With MACE-MPA-0 (machine-learned potential), we obtain for Sc3BiTe5Se in #11 a volume of 31 Å³ per atom.

With PET-OMat-S (machine-learned potential), we obtain for PtPdNi6Si4 in #6 a volume of 12 Å³ per atom.

Calculations on LuI3O9 in #14 with PBEsol yield a volume of 14 Å³ per atom.

Calculations on Mg3Pd4Pb2 in P-3m1 with HSEsol yield a volume of 18 Å³ per atom.